CrTiSbO6 [P42nm] / r2SCAN+U / conduction-band effective mass parallel to the ab plane 5.1 mₑ / conduction-band effective mass along c 2.0 mₑ
La3RhIr [C2/m] / r2SCAN / volume-normalized absorption cross section of a small nanosphere in water (400–700 nm) 14 μm²/μm³ / volume-normalized absorption cross section of a small nanosphere in water (700–1350 nm) 6.5 μm²/μm³
C10H8BrN3O2 [P-1] / r2SCAN+rVV10 shifted to the HSE06 gap / RI at 589 nm (vibration direction 17° from a) 1.73 / n at 589 nm along the indicatrix axis 36° from the crystallographic c axis 1.88 / index of refraction at 51° to the b-axis for a wavelength of 589 nm 2.14
melilite-type Ca2ZnSi2O7 / r2SCAN / linear pressure coefficient of E_g 32.4 meV/GPa / computed change in band gap per unit volumetric strain -3.24 eV / computed logarithmic volume derivative of the minimum direct bandgap -1.61 eV / bulk modulus (K) 99.8 GPa
HfZrFe10 [Pmmm] / r2SCAN / avg. Bader vol. (Hf) 14.8 Å3 / avg. Bader vol. (Zr) 14.7 Å3 / avg. Bader vol. (Fe) 13.6 Å3
CaBeAsH [R-3m] / r2SCAN+SOC / spin-orbit split-off energy 0.25 eV / valence-band spin splitting Δ_v 0.00 meV / α (VB spin splitting) 0.00 eV Å / spin splitting of the conduction band 0.00 meV / spin-splitting parameter α of the conduction band 0.00 eV Å
Ba2Pd6SnSi [C2/m] / r2SCAN / ΔH_f -0.68 eV per atom
BaAu12Ga6 [R-3m] / r2SCAN / ΔH_f -0.23 eV per atom
Sr6Rh2Au [P-31m] / r2SCAN / zz component of the Sr electric-field-gradient tensor in its principal axis system 4.50 ×10²¹ V/m² / Sr-site field-gradient asymmetry parameter 0.76 / modulus of the strontium nuclear quadrupole coupling e²Qq/h 33.2 MHz / Sr NQR frequency ν_NQR (highest line) 5.26 MHz / zz component of the Rh electric-field-gradient tensor in its principal axis system -0.39 ×10²¹ V/m² / Rh-site field-gradient asymmetry parameter 0.00
Rb2YIO6 [R-3m] / r2SCAN / zz component of the Y electric-field-gradient tensor in its principal axis system -0.67 ×10²¹ V/m² / Y-site field-gradient asymmetry parameter 0.00
CrO3 [Ama2] / r2SCAN+rVV10 / computed E_gap 2.25 eV; vs experiment: optical gap = 2.0 eV (crystalline)
Hf2CoAs [P21/m] / r2SCAN / D(E_F) with spin-orbit interaction 0.52 per eV per atom